Computed values

TiPt3Cu2 (Cmmm)
functional: rev-vdW-DF2
computed band gap: 0.00 eV

tetragonal Cs2 H1 I1 (P4/mbm, tetragonal), (001) in-plane biaxial strain of +1%
functional: r2SCAN
remark: without LO-TO splitting
maximum zone-center phonon frequency (no LO-TO splitting): 603 cm⁻¹

tetragonal Cd1 Y2 Zn2 (P4/mbm, tetragonal)
functional: PET-OMAD-S (machine-learned potential)
remark: without LO-TO splitting
maximum zone-center phonon frequency (no LO-TO splitting): 205 cm⁻¹

tetragonal ordered Mg₀.₅Zn₀.₅Ge₀.₅Si₀.₅As₂ (I4̄, tetragonal), [110] axis strained uniaxially by -1.2%
functional: PBEsol
E_strain: 0.906 meV atom⁻¹
applied uniaxial stress (σ > 0 for tension): -1.030 GPa